RPBE//rev-vdW-DF2 gives the splitting of an adsorbed H2 molecule into 2 H adatoms on Ru(10-11) (remark: not checked against measurements) an energy of reaction with all species adsorbed separately of -0.74 eV.
r²SCAN+rVV10//rev-vdW-DF2 gives the reaction Rh(C2H4)2(Cp)* + O* → Rh(C2H4)2* + cyclo[CH(O)CHCHCHCH]* on Rh(111) (remark: this method puts whole depositions too far uphill; the slab's lower magnetic state isn't used) an energy of reaction with all species adsorbed separately of -1.00 eV.
RPBE//rev-vdW-DF2 predicts that the reaction Ru(PF3)* → Ru* + PF3* on Ru/Si-terminated CsCl-type RuSi(110) (remark: this method puts whole depositions too far uphill) has an energy of reaction with all species adsorbed separately of 0.18 eV.
PBE0-D3(BJ) on r²SCAN+rVV10 geometries gives the reaction Zr-O + H2O → Zr-OH + H-O of one molecule with one Zr-O bond in amorphous ZrO2 (mean over 3 typical bonds) (remark: the same calculation in r2SCAN+rVV10 missed its lab check on reaction energies; a learned potential made the glass; the search is unsure in glasses with a metal; at some sites the attacked bond doesn't fully break) a ΔEr with respect to the isolated gas molecule and the empty glass host (exothermic if < 0) of 0.21 eV.
r²SCAN on r²SCAN+rVV10 geometries gives the reaction Si-C + NH3 → Si-NH2 + H-C of one molecule with one Si-C bond in amorphous hydrogenated silicon carbonitride (a-SiCN:H) containing 21 at.% hydrogen (Si46N32C26H28 model) (scission of a representative 1.88 Å bond, with 2 N and 2 C around the attacked silicon and 1 H and 3 Si around the leaving carbon, whose other bonds lie 109°, 114° and 116° from it) (remark: the same calculation in r2SCAN+rVV10 missed its lab check on reaction energies; the glass is a bond-switching model; this glass's gap and easiest reactions may be those of defects) a ΔEr with respect to the isolated gas molecule and the empty glass host (exothermic if < 0) of 0.28 eV.
optB88-vdW//rev-vdW-DF2 predicts that the surface step CHCHCHCHC* + O* → CHCCHCHC* + OH* on the (110) face of tungsten (remark: not checked against measurements) has an energy of reaction with all species adsorbed separately of 0.50 eV.
RPBE//rev-vdW-DF2 predicts that loss of one H atom from adsorbed CH2NH2 to the surface, forming CH2NH* and H*, on Al-terminated RuAl(100) (remark: not checked against measurements) has an energy of reaction with all species adsorbed separately of 0.35 eV.
optB88-vdW//rev-vdW-DF2 predicts that NH2* ⟶ NH* + H* at the Ni-terminated (100) facet of δ-phase Ni2Si (lattice constants b < a < c) (remark: not checked against measurements) has an energy of reaction with all species adsorbed separately of 0.63 eV.
ωB97M-V//r²SCAN+rVV10 predicts that the reaction N-H* + HfCp2Cl2 → N-Hf(C5H5)Cl2* + CpH (HfCp2Cl2 = dichlorobis(cyclopentadienyl)hafnium) on amorphous Si3N4 with surface densities of 4.3 NH2 and 4.3 NH per nm² (lateral cell area: 1.16 nm²) (remark: not checked against measurements; its edge-sharing tetrahedra may be unusually reactive; one patch of a glass that a learned potential made; the slab has a lower form) has an adsorbed-product state energy with respect to the isolated reactants of 0.09 eV, a reaction energy from the separated reactants to the separated products of 0.64 eV, a reaction energy from the separated reactants to the separated products, with the surface annealed of 0.07 eV and a product desorption energy of 0.54 eV.
r²SCAN+rVV10//rev-vdW-DF2 gives the reaction MoH(cyclo[CCHCHCHCH])(CO)3* → MoH(CO)3* + cyclo[CCHCHCHCH]* on Mo(110) (remark: this method puts whole depositions too far uphill) an energy of reaction with all species adsorbed separately of -0.67 eV.
optB88-vdW//r²SCAN+rVV10 predicts that the reaction O-H* + Ta(NMe2)5 → O-Ta(NMe2)4* + HNMe2 (Ta(NMe2)5 = pentakis(dimethylamido)tantalum) on Cu2O(100) slab with 5.6 bridge-bonded OH per nm² (native Cu oxide model) (lateral cell area: 1.43 nm²) (remark: not checked against measurements) has an adsorbed-product state energy with respect to the isolated reactants of -1.99 eV, a reaction energy from the separated reactants to the separated products of -1.07 eV, a reaction energy from the separated reactants to the separated products, with the surface annealed of -1.64 eV and a product desorption energy of 0.92 eV.
optB88-vdW//r²SCAN+rVV10 predicts that the reaction RuCpEt(CO)2 → Ru(C5H5)Et(CO)* + CO (RuCpEt(CO)2 = dicarbonyl(cyclopentadienyl)(ethyl)ruthenium) at a full inhibitor layer of bis(dimethylamino)dimethylsilane (bound by SiMe2(NMe2)2 + H* → SiC4H12N* + C2H7N; 0.7 per nm²) on methylated amorphous SiO2 with 2.8 × 10¹⁴ Si-CH3/cm² and 1.4 × 10¹⁴ OH/cm² (SiOCH model) (lateral cell area: 1.45 nm²) (remark: not checked against measurements; one patch of a glass that a learned potential made; the slab may have a lower form) has an adsorbed-product state energy with respect to the isolated reactants of 1.64 eV and a reaction energy from the separated reactants to the separated products of 1.68 eV.
RPBE//rev-vdW-DF2 predicts that CH2C(O)O* → CHC(O)O* + H* on Ir(211) (remark: not checked against measurements) has an energy of reaction with all species adsorbed separately of -0.01 eV.
rev-vdW-DF2 predicts that loss of one H atom from adsorbed CH3CH to the surface, forming CH3C* and H*, on Si-terminated NiSi2(111) (remark: not checked against measurements) has an energy of reaction with all species adsorbed separately of 0.56 eV.
optB88-vdW//r²SCAN+rVV10 predicts that the reaction [C4H9S]* + Ru(dmbd)(CO)3 → [C4H9S]Ru(dmbd)(CO)2* + CO (Ru(dmbd)(CO)3 = tricarbonyl(2,3-dimethylbutadiene)ruthenium) at a full inhibitor layer of butanethiol (bound by BuSH → C4H9S* + ½ H2; 5.6 per nm²), less one molecule per cell, on clean TiN(100) surface (lateral cell area: 1.78 nm²) (remark: not checked against measurements; a spectator ligand has slipped on or left its metal; the reference layer relaxed to a lower form; the separated products may be too high) has a reaction energy from the separated reactants to the separated products of 1.93 eV.
rev-vdW-DF2//r²SCAN+rVV10 gives the reaction SiPh(OMe)3 → SiPh(OMe)2* + OMe* (SiPh(OMe)3 = trimethoxy(phenyl)silane) on amorphous Al2O3 surface with an OH density of 7.2 nm⁻² (lateral cell area: 2.22 nm²) (remark: not checked against measurements; a product has no bond to the surface, and might desorb; one patch of a glass that a learned potential made; the slab has a lower form) an adsorbed-product state energy with respect to the isolated reactants of -1.07 eV.
optB88-vdW//rev-vdW-DF2 gives CHCHCHCCH(ads) → CHCHCCH(ads) + CH(ads) on Al-terminated theta-CuAl2(001) (remark: not checked against measurements) an energy of reaction with all species adsorbed separately of 0.05 eV.
ωB97M-V//r²SCAN+rVV10 gives the reaction SnCl4(g) → SnCl3* + Cl* (dissociative adsorption) at two top atoms that surface each other across a trough (bare Si and bare Si) on otherwise H-covered Si(110) (1.25 nm² cell) (remark: not checked against measurements) an energy of reaction, from isolated reactants to product of -3.56 eV.
rev-vdW-DF2//r²SCAN+rVV10 gives the reaction O-H* + Ru(acac)3 → O-Ru(acac)2* + Hacac (Ru(acac)3 = tris(acetylacetonato)ruthenium) on amorphous MoO3, OH coverage 4.1 nm⁻² (native MoOx model) (lateral cell area: 1.46 nm²) (remark: not checked against measurements; one patch of a glass that a learned potential made) a reaction energy from the separated reactants to the separated products of -1.03 eV.
r²SCAN+rVV10 gives the reaction [C4H9S]* + HfCp2Me2 → Me* + [C4H9S]Hf(C5H5)2Me (HfCp2Me2 = bis(cyclopentadienyl)dimethylhafnium) at a full inhibitor layer of butanethiol (bound by BuSH + OH* → C4H9S* + H2O; 3.3 per nm²) on amorphous HfO2 with 6.7 OH per nm² (1.19 nm² cell) (remark: not checked against measurements; one patch of a glass that a learned potential made) an adsorbed-product state energy with respect to the isolated reactants of 0.28 eV.
optB88-vdW//r²SCAN+rVV10 gives the reaction HfCl4 → HfCl3* + Cl* at a full inhibitor layer of aniline (bound by aniline → C6H6N* + H*; 4.5 per nm²), less one molecule per cell, on bare C54 TiSi2(001) surface (lateral cell area: 1.57 nm²) (remark: not checked against measurements; the inhibitors move aside, over an unknown barrier; the slab has a lower form) an adsorbed-product state energy with respect to the isolated reactants of -0.53 eV.
rev-vdW-DF2 predicts that loss of one Cl atom from adsorbed MoCl5 to the surface, forming MoCl4* and Cl*, on Si-terminated Mo3Si(110) (remark: this method puts whole depositions too far uphill) has an energy of reaction with all species adsorbed separately of -0.43 eV.
RPBE//r²SCAN+rVV10 predicts that the reaction 2 C6H5S* → (C6H5S)2 at a full inhibitor layer of benzenethiol (bound by PhSH → C6H5S* + ½ H2; 5.4 per nm²) on clean Cu(111) (lateral cell area: 1.48 nm²) (remark: r2SCAN+rVV10 missed its lab check on layers' densities and losses) has a reaction energy to the separated products of -2.46 eV.
optB88-vdW//rev-vdW-DF2 gives Al(C2H5)2F(a) → Al(C2H5)2(a) + F(a) on NiAl(110)-Al/Ni (remark: this method puts whole depositions too far uphill) an energy of reaction with all species adsorbed separately of 0.62 eV.